First-principles data

compound; symmetry; method; result
Li₂GeF₆; P4₂/mnm; r²SCAN; magnetization M 0.00 μB/atom
ThOTe; P4/nmm; r²SCAN; ΔE_f -2.90 eV per atom
NaEu2ReH6; Fm-3m; r²SCAN; "maximum local magnetic moment 6.81 μB; saturation magnetization 1.40 T; energy of the lowest non-ferromagnetic order relative to the ferromagnetic state 15 meV per magnetic atom"
Pb₁₁Ba₅F₃₂; Pm; PBE0; volume per atom 17.1 A^3/atom
U4CN3; Pm-3m; r²SCAN; volume per atom 15.0 A^3/atom
LuRu2Si2; I4/mmm; r²SCAN; ΔE_f -0.93 eV per atom
zircon-type ScPO₄; -; r²SCAN; compression modulus 171 GPa
Mn₅Se₂S₃; R3̄m; r2SCAN+rVV10; computed energy gap 1.30 eV